CuAu-ordered Ga2SbAs in P-4m2, tetragonal, +0.8% biaxial strain parallel to (110) by DFT (PBE) -> lowest optical phonon frequency at Γ (imaginary shown as negative) 61.20 cm-1
Hf4ZrN5 in I4/mmm, tetragonal, +2% biaxial strain parallel to (001) by DFT (PBEsol) -> V/N 11.8 Å3/atom
AlVO4 in P-421m, tetragonal by DFT (PBEsol) -> formation energy from the elements -2.45 eV per atom
Na2MgSe2 in Ibam by PET-OMat-S+D3(BJ) (machine-learned potential) -> shear modulus (VRH average) 10.88 GPa, Hill-averaged Young's modulus 28.91 GPa, νH 0.329, longitudinal sound speed in the polycrystalline material 3.706 km s⁻¹, transverse sound velocity vt of the polycrystalline aggregate 1.872 km s⁻¹, Debye temperature from elastic constants 215.4 K
MgCdZnTe3 in P3m1, trigonal by r2SCAN meta-GGA -> conduction-band effective mass 0.13 m_e
L12 LaPd3 in Pm-3m, -3% biaxial strain in the (001) plane by LDA (VWN) (remark: doubtful) -> average DOS within approximately ±0.2 eV of the Fermi level 0.250 states/eV per atom
3C-GaP by DFT (PBE) -> calculated smallest direct gap 1.592 eV [lab value: smallest direct gap 2.78 eV (zincblende, 300 K, at zone centre)]
Fe2Bi3O7 in Cc by PBE+U -> cell length a 20.06 Å, b-axis length 5.846 Å, unit cell dimension c 5.876 Å, angle β between the conventional lattice vectors a and c 90.50 deg
TaNbAl6 in P-6m2 by PET-MAD-S 1.6 (machine-learned potential) -> V/N 15.7 Å3/atom
Zr2HfO6 in P-3m1, trigonal, pressure: 5 GPa by DFT (PBE) -> change in cell volume -1.983 %
La2Lu2Si3 in P-6m2, at 1.5 GPa by DFT (PBE) -> average DOS within approximately ±0.2 eV of the Fermi level 1.072 states/eV per atom
Ru3Co2Ni in P-3m1, trigonal by vdW-DF-cx (remark: doubtful: it includes the strain energy of another functional's geometry) -> formation energy from the elements 0.28 eV per atom
CaTiB4C4 in P4/m, tetragonal by PET-OMat-S (machine-learned potential) -> elastic stiffness constant C44 53.56 GPa
HfWCSi in R3m, rhombohedral by r2SCAN meta-GGA -> average DOS within approximately ±0.2 eV of the Fermi level 0.346 states/eV per atom, avg. Fermi velocity vF 4.051 10⁵ m/s
RuNiAl2 in P4/mmm, tetragonal, +1% biaxial strain parallel to (110) by LAK -> average DOS within approximately ±0.2 eV of the Fermi level 0.336 states/eV per atom, avg. Fermi velocity vF 5.416 10⁵ m/s
Al4P3As in R3m, rhombohedral, uniaxially strained by +1% along [11-20] by r2SCAN+D4 -> conduction-band effective mass 0.34 m_e